Q: What does r2SCAN+rVV10 give for CaAgScTe3 (space group P21/m, #11)?
A: The gap slope with pressure is -44.8 meV/GPa, the theoretical gap slope with log volume is 1.96 eV, the theoretical least direct gap slope with log volume is 1.38 eV and the hydrostatic bulk modulus is 43.8 GPa.